DFT results

## nickel rhodium silicide Ni3RhSi4 (P2_1/m, No. 11), (0 1 1) facet, ISPIN = 1
RPBE results
work function: 4.49 eV

## Zr-Tc-Ru compound Zr2TcRu (Fm-3m, No. 225), (2 1 1) facet
r2SCAN meta-GGA results
work function: 3.61 eV